{"compound": "LiPdCu4", "space_group": "P4/mmm", "method": "r²SCAN", "net magnetic moment μ [Bohr magnetons per atom]": 0.00}
{"compound": "RbAuCl2", "space_group": "I-42m", "method": "r2SCAN+rVV10", "net magnetic moment μ [Bohr magnetons per atom]": 0.00}